{"formula": "wurtzite GaN", "sg": "P63mc", "case": "interstitial Rh, charge 0, spin 1/2, about C1 symmetry, nucleus: Rh with 3 N at 1.92 to 2.29 Å and 5 Ga at 2.21 to 2.62 Å, part of the defect and with the most spin", "xc": "PBEsol on HSE06 geometries", "remark": "transition-metal guests' couplings missed their lab check; the orbital term is left out, and may be large", "¹⁰³Rh isotropic hyperfine parameter a [MHz]": 22.4, "anisotropic ¹⁰³Rh hyperfine constant b (A∥ = a + 2b) [MHz]": 17.6}